SnSi5Ge6 in P3m1; GFN1-xTB (tight binding) (remark: doubtful: the gap is so narrow that the bands may be crossed or inverted); calculated E_g^dir 0.697 eV